crystal & symmetry & theory & calculated band gap [eV] \\
\hline
Y2AlInBr8 & P-1 & hybrid DFT (HSE06) & 2.48 \\